Computed values

r2SCAN+rVV10 predicts that polar orthorhombic (Pca21) ZrO2 with Tm on 18.8% of the cation sites and compensating vacancies on 4.69% of the O sites (zero stress, single Zr26Tm6O61 SQS, single domain, axis 1 ∥ long axis, axis 3 ∥ P (fluorite reference)) (remark: not checked against measurements; the polar phase is strongly distorted) has a piezoelectric strain coefficient d31 of 2.6 pm/V, a piezoelectric strain coefficient d32 of -2.7 pm/V, a piezoelectric strain coefficient d15 of 3.5 pm/V and a piezoelectric strain coefficient d24 of 8.2 pm/V. DFT-r2SCAN gives GaN (wurtzite), B content 16.7% of cation sites (cell and ions relaxed to zero stress, one Ga40B8N48 SQS cell, single ferroelectric domain) (remark: the same calculation in r2SCAN+rVV10 missed its lab check) a piezoelectric strain coefficient d31 of -0.8 pm/V and a piezoelectric strain coefficient d15 of -1.6 pm/V.